DFT results

According to GGA-PBEsol, PtNiGeSi (Pmn21) has a formation energy of -0.54 eV/atom. At the LDA level, In3AlGaN5 (Cm) (remark: doubtful: it includes the strain energy of another functional's geometry) shows a formation energy of -0.54 eV/atom. At the HSE06 level, a (11-20)-oriented AlBAs2 surface (R3m) (5.5 Å thin film) shows an ionization energy of 4.69 eV. At the PBE+D3(BJ) level, Ge2CO2 (I-4m2) shows a static dielectric constant of 9.1. According to r²SCAN, a neutral copper interstitial defect in Ge2BiSb3Te8 (P1) (28 atoms per supercell) has a calculated gap between filled and empty levels of 0.000 eV. At the GGA-PBEsol level, a (100)-oriented LaPd2Ge2 surface (I4/mmm) (4.3 Å thin film) shows a density of states within about 0.2 eV of the Fermi level of 0.831 states/eV per atom. At the PBE+D3(BJ) level, Hf3ZrSe8 (P2/m) shows a calculated band gap of 0.18 eV. According to GGA-PBEsol, niobium on the tantalum site (site 2 of 2) in TaSi2C3 (P3m1) (site fraction 1/8) has a density of states within about 0.4 eV of the Fermi level of 0.216 states/eV per atom. At the LDA level, a (11-20)-oriented CuPt-ordered GaAlAs2 surface (6.1 Å thin film) shows an electron affinity of 5.10 eV. At the GGA-PBE level, the (111) surface of diamond cubic Si (Fd-3m) (15.7 Å film, hydrogen-capped) shows an electron affinity of 3.84 eV. According to LDA, a neutral Nb interstitial in BaTaNb2O6 (Amm2) (30-atom cell) has a largest shift of a host atom of 0.419 Å. According to GGA-PBE, In substituting for Ga (next to 6 Ga, 2 Hf and 4 Ti) in HfTiGa4 (I-4m2) (1 in 16) has a density of states within about 0.4 eV of the Fermi level of 0.364 states/eV per atom. At the PBE0@PBE level, a (010)-oriented β-Ga2Se3 surface (Cc) (11.7 Å thin film) shows an ionization energy of 6.33 eV. According to GGA-PBE, a neutral hydrogen interstitial defect in Ge5Si (Cm) (30-atom cell, Ge-rich growth conditions) has a formation energy of 1.37 eV. At the GGA-PBEsol level, the (100) surface of TaNO (C2/m) (18.6 Å film) shows a surface energy of 1.06 J/m2. According to PET-OMat-S (machine-learned potential), silver on the platinum site in FePtNi6 (P4/mmm) (site fraction 1/4) has a substitution energy of 0.95 eV.